With MACE-MPA-0+D3(BJ) (machine-learned potential), we obtain for Hf2ZrSSe5 [Cm] (+1% biaxial strain in the (001) plane) a volume per atom of 24.0 A^3/atom.